Li<sub>2</sub>S<sub>4</sub>SiZn in Pc, #7 | r2SCAN, static, by perturbation theory | static Kurtz–Perry coefficient d<sub>KP</sub> 3.68 pm/V | max. static d<sub>eff</sub> (all polarizations parallel) 6.30 pm/V
Cl<sub>4</sub>CuLi<sub>3</sub> in I-42m, #121 | r2SCAN, static, by perturbation theory | static Kurtz–Perry coefficient d<sub>KP</sub> 1.79 pm/V | max. static d<sub>eff</sub> (all polarizations parallel) 2.44 pm/V